crystal & symmetry & functional & remark & result \\
\hline
Rb2HfF4Cl2 & C2/m & SevenNet-0 (machine-learned potential) & - & VRH shear modulus G 7.84 GPa; modulus of elasticity (Hill average) 20.08 GPa; VRH Poisson's ratio 0.280; longitudinal sound velocity vl (polycrystalline) 2.559 km s⁻¹; transverse elastic wave velocity in the polycrystal 1.415 km s⁻¹; elastic Debye temperature θD 164.2 K \\
MgVRu2 & P4/mmm & PET-OMat-S (machine-learned potential) & - & VRH shear modulus G 80.53 GPa; modulus of elasticity (Hill average) 206.1 GPa; elastic stiffness coefficient c11 312.1 GPa; elastic stiffness coefficient c12 110.1 GPa; elastic stiffness coefficient c13 98.23 GPa; elastic stiffness coefficient c33 201.7 GPa \\
Sr2YInAg2Se6 & Cm & r2SCAN meta-GGA & - & VRH shear modulus G 24.63 GPa; modulus of elasticity (Hill average) 64.20 GPa; VRH Poisson's ratio 0.303; longitudinal sound velocity vl (polycrystalline) 3.899 km s⁻¹; transverse elastic wave velocity in the polycrystal 2.071 km s⁻¹; elastic Debye temperature θD 233.3 K \\
ZrZn3 & Pm-3m & MACE-MPA-0 (machine-learned potential) & - & VRH shear modulus G 61.79 GPa; modulus of elasticity (Hill average) 156.8 GPa; elastic stiffness coefficient c11 170.5 GPa; elastic stiffness coefficient c12 84.42 GPa; elastic stiffness coefficient c44 78.74 GPa; VRH Poisson's ratio 0.269 \\
ordered MgS0.5Se0.25Te0.25 & Pm & PET-OMat-S (machine-learned potential) & - & VRH shear modulus G 15.79 GPa; modulus of elasticity (Hill average) 42.39 GPa; highest Γ-point phonon frequency of the simulation cell 340.2 1/cm; VRH Poisson's ratio 0.342; longitudinal sound velocity vl (polycrystalline) 4.783 km s⁻¹; transverse elastic wave velocity in the polycrystal 2.342 km s⁻¹ \\
Rb2CaBr2I2 & I4/mmm & rev-vdW-DF2 & - & VRH shear modulus G 5.05 GPa; modulus of elasticity (Hill average) 13.69 GPa; elastic stiffness coefficient c11 36.77 GPa; elastic stiffness coefficient c12 6.51 GPa; elastic stiffness coefficient c13 6.81 GPa; elastic stiffness coefficient c33 29.36 GPa \\
MgInAlSeS3 & P1 & PET-OMAD-S (machine-learned potential) & - & VRH shear modulus G 16.96 GPa; modulus of elasticity (Hill average) 43.75 GPa; highest Γ-point phonon frequency of the simulation cell 436.7 1/cm; mixing energy relative to MgInAlSe4 and MgInAlS4 in the I-4 structure 2.528 meV atom⁻¹; VRH Poisson's ratio 0.289; longitudinal sound velocity vl (polycrystalline) 4.139 km s⁻¹ \\
In2BAlSb4 & Pm & PET-MAD-S 1.6 (machine-learned potential) & - & VRH shear modulus G 27.46 GPa; modulus of elasticity (Hill average) 69.89 GPa; VRH Poisson's ratio 0.272; HV (empirical estimate) 4.147 GPa; longitudinal sound velocity vl (polycrystalline) 4.019 km s⁻¹; transverse elastic wave velocity in the polycrystal 2.248 km s⁻¹ \\
Zr2AgAl3 & R-3m & PET-OMat-S (machine-learned potential) & - & VRH shear modulus G 77.01 GPa; modulus of elasticity (Hill average) 187.5 GPa; elastic stiffness coefficient c11 212.2 GPa; elastic stiffness coefficient c12 50.00 GPa; elastic stiffness coefficient c13 62.23 GPa; elastic stiffness coefficient c33 223.1 GPa \\
Ti3RuCN & Imm2 & MACE-MPA-0 (machine-learned potential) & - & VRH shear modulus G 83.30 GPa; modulus of elasticity (Hill average) 214.8 GPa; VRH Poisson's ratio 0.289; longitudinal sound velocity vl (polycrystalline) 6.770 km s⁻¹; transverse elastic wave velocity in the polycrystal 3.686 km s⁻¹; elastic Debye temperature θD 531.5 K \\
Zr2VRe & R-3m & SevenNet-l3i5 (machine-learned potential) & - & VRH shear modulus G 9.50 GPa; modulus of elasticity (Hill average) 27.89 GPa; highest Γ-point phonon frequency of the simulation cell 184.5 1/cm; VRH Poisson's ratio 0.468; longitudinal sound velocity vl (polycrystalline) 4.106 km s⁻¹; transverse elastic wave velocity in the polycrystal 1.007 km s⁻¹ \\
V2Al3Zn3 & C222 & HSE06 hybrid DFT & doubtful & VRH shear modulus G 69.29 GPa; modulus of elasticity (Hill average) 170.6 GPa; highest Γ-point phonon frequency of the simulation cell 343.6 1/cm; VRH Poisson's ratio 0.231; longitudinal sound velocity vl (polycrystalline) 6.095 km s⁻¹; transverse elastic wave velocity in the polycrystal 3.606 km s⁻¹ \\
PbGe4SiN8 & R3m & PET-OMat-S (machine-learned potential) & - & VRH shear modulus G 140.5 GPa; modulus of elasticity (Hill average) 337.2 GPa; elastic stiffness coefficient c11 411.4 GPa; elastic stiffness coefficient c12 96.61 GPa; elastic stiffness coefficient c13 72.32 GPa; elastic stiffness coefficient c33 382.2 GPa \\
CuHg2AlS4 & I-4 & GGA-PBEsol & - & VRH shear modulus G 23.73 GPa; modulus of elasticity (Hill average) 64.24 GPa; elastic stiffness coefficient c11 93.79 GPa; elastic stiffness coefficient c12 64.62 GPa; elastic stiffness coefficient c13 63.23 GPa \\
Mg2CdI6 & C2/m & PET-OMat-S+D3(BJ) (machine-learned potential) & - & VRH shear modulus G 9.58 GPa; modulus of elasticity (Hill average) 24.31 GPa; VRH Poisson's ratio 0.268 \\
BaVO2 & R-3m & CHGNet 0.3.0 (machine-learned potential) & not the ground state & VRH shear modulus G 46.63 GPa; modulus of elasticity (Hill average) 120.5 GPa; elastic stiffness coefficient c11 148.7 GPa; elastic stiffness coefficient c12 44.05 GPa; elastic stiffness coefficient c13 86.15 GPa; elastic stiffness coefficient c33 157.5 GPa \\
Mg2PbSnS4 & P2/m & PET-MAD-S 1.6 (machine-learned potential) & - & VRH shear modulus G 37.41 GPa; modulus of elasticity (Hill average) 93.77 GPa; VRH Poisson's ratio 0.253; longitudinal sound velocity vl (polycrystalline) 4.849 km s⁻¹; transverse elastic wave velocity in the polycrystal 2.788 km s⁻¹; elastic Debye temperature θD 330.6 K \\
Ta5Mo & Cmmm & EAM (force field) & - & VRH shear modulus G 73.86 GPa; modulus of elasticity (Hill average) 197.5 GPa; VRH Poisson's ratio 0.337; longitudinal sound velocity vl (polycrystalline) 4.366 km s⁻¹; transverse elastic wave velocity in the polycrystal 2.164 km s⁻¹; elastic Debye temperature θD 278.2 K \\
BaSr2La & P4/mmm & PET-OMAD-S (machine-learned potential) & doubtful: it relaxed to a cell whose proportions differ from the given one's by over 8% & VRH shear modulus G 11.37 GPa; modulus of elasticity (Hill average) 26.32 GPa; elastic stiffness coefficient c11 27.43 GPa; elastic stiffness coefficient c12 1.86 GPa; elastic stiffness coefficient c13 9.39 GPa; elastic stiffness coefficient c33 19.09 GPa \\
Rb2PbCd2S4 & C2/m & PET-MAD-S 1.6 (machine-learned potential) & - & VRH shear modulus G 14.66 GPa; modulus of elasticity (Hill average) 37.61 GPa; VRH Poisson's ratio 0.283; longitudinal sound velocity vl (polycrystalline) 3.209 km s⁻¹; transverse elastic wave velocity in the polycrystal 1.766 km s⁻¹; elastic Debye temperature θD 191.4 K \\
rubidium orthovanadate & P-43m & PET-OMat-S (machine-learned potential) & - & VRH shear modulus G 8.52 GPa; modulus of elasticity (Hill average) 23.36 GPa; elastic stiffness coefficient c11 49.20 GPa; elastic stiffness coefficient c12 20.76 GPa; elastic stiffness coefficient c44 5.97 GPa; VRH Poisson's ratio 0.371 \\
Rb2AuCuSe2 & C2/m & SevenNet-0 (machine-learned potential) & - & VRH shear modulus G 7.03 GPa; modulus of elasticity (Hill average) 18.39 GPa; VRH Poisson's ratio 0.307; longitudinal sound velocity vl (polycrystalline) 2.324 km s⁻¹; transverse elastic wave velocity in the polycrystal 1.226 km s⁻¹; elastic Debye temperature θD 124.9 K \\
Zr2TiCo6Sn3 & Immm & PET-OMat-S (machine-learned potential) & - & VRH shear modulus G 83.25 GPa; modulus of elasticity (Hill average) 209.4 GPa; highest Γ-point phonon frequency of the simulation cell 228.1 1/cm; mixing energy relative to ZrCo2Sn and TiCo2Sn in the Fm-3m structure 8.374 meV atom⁻¹; VRH Poisson's ratio 0.258; longitudinal sound velocity vl (polycrystalline) 5.440 km s⁻¹ \\
ZnSc2In & Cmcm & HSE06 hybrid DFT & - & VRH shear modulus G 40.36 GPa; modulus of elasticity (Hill average) 102.8 GPa; VRH Poisson's ratio 0.273; longitudinal sound velocity vl (polycrystalline) 4.883 km s⁻¹; transverse elastic wave velocity in the polycrystal 2.728 km s⁻¹; elastic Debye temperature θD 329.4 K \\